Cs2HfSBr4(100) slab [No. 123], against: water by r2SCAN+rVV10 -> ionisation energy I at the semilocal level 4.75 eV, semilocal electron affinity χ = E_vac − EC 1.95 eV
YClF2(010) slab [No. 63] by r2SCAN+rVV10 -> ionisation energy I at the semilocal level 8.62 eV, semilocal electron affinity χ = E_vac − EC 2.92 eV
corundum-type Mg4Ta2O9(01-12) slab by r2SCAN -> ionisation energy I at the semilocal level 8.60 eV, semilocal electron affinity χ = E_vac − EC 3.76 eV
Cd6Zn(SH)S6Cl(010) slab [No. 31] by r2SCAN+rVV10 (remark: about 1.0 eV less on a face of like energy) -> ionisation energy I at the semilocal level 7.18 eV, semilocal electron affinity χ = E_vac − EC 5.38 eV